{"formula": "body-centered cubic Na (100)/hexagonal C (0001) interface", "xc": "r2SCAN+rVV10", "interfacial work of separation [J/m²]": 0.384, "shortest interfacial contact distance [Å]": 2.74, "interfacial contact potential [eV]": -1.62}
{"formula": "rhombohedral Th3N4 (0001)/cubic CaS (100) interface", "xc": "r2SCAN+rVV10", "interfacial work of separation [J/m²]": 0.714, "shortest interfacial contact distance [Å]": 2.56, "interfacial dipole energy [eV]": 0.301}
{"formula": "cubic AlAs (110) covered by trigonal Se (10-10)", "xc": "r2SCAN+rVV10 with HSE06 band edges", "valence band step from AlAs to Se [eV]": 0.0999, "conduction band step from AlAs to Se [eV]": -0.305}
{"formula": "orthorhombic GaO2H (100)/tetragonal SnO2 (110) interface", "xc": "r2SCAN+rVV10", "interfacial work of separation [J/m²]": 1.01, "shortest interfacial contact distance [Å]": 0.997, "interfacial dipole energy [eV]": -0.294}